Task: estimate the LC-ωPBE-D3(BJ)/SMD//B3LYP-D4 result for the aqueous cleavage of the Si-F bond of Si(OSiH3)3-F (a cluster model of fluorinated SiO2) by H3PO4 (3 further explicit waters, etchant at 1 mol/L, associative path) (remark: this method missed its lab check).
Answer: complexation free energy at 25 °C (reactant complex minus separated reactants) 29.2 kJ/mol, G(adduct intermediate) − G(separated reactants) at 25 °C 46.1 kJ/mol, Gibbs free energy ΔG at 25 °C of the second transition state, in which the Si–F bond breaks and H is transferred, referenced to infinitely separated reactants 70.8 kJ/mol and ΔG_PC relative to isolated reactants (T = 25 °C) 34.2 kJ/mol

Q: What does PBE0-D3(BJ)/SMD//B3LYP-D4 give for the aqueous cleavage of the Si-O bond of Si(OSiH3)2(SiH3)-OSiH3 (a cluster model of silicon's native oxide) by HF2⁻ (3 further explicit waters, etchant at 1 mol/L, associative path) (remark: this method missed its lab check)?
A: The complexation free energy at 25 °C (reactant complex minus separated reactants) is 38.3 kJ/mol, the G_rel of the 1st TS (forming Si–F bond, 25 °C, zero at separated reactants) is 54.4 kJ/mol, the G(adduct intermediate) − G(separated reactants) at 25 °C is 45.0 kJ/mol, the Gibbs free energy ΔG at 25 °C of the second transition state, in which the Si–O bond breaks and H is transferred, referenced to infinitely separated reactants is 61.1 kJ/mol and the ΔG_PC relative to isolated reactants (T = 25 °C) is 22.2 kJ/mol.